Simulation summary

Al$_4$NbLa [F-43m] was studied in r2SCANh, where its V/N equals 19.0 Å^3/atom.
ordered Hf$_{0.5}$Ti$_{1.5}$MoPt [I4mm] was studied in HSE06, where its V/N equals 16.2 Å^3/atom.
La2Pd2GeAs [P-6m2] (at 2 GPa) was studied in PBEsol, where its V/N equals 21.5 Å^3/atom.
ordered In$_{0.25}$Ga$_{0.75}$As [Pm] was studied in MACE-MPA-0+D3(BJ) (machine-learned potential), where its V/N equals 24.4 Å^3/atom.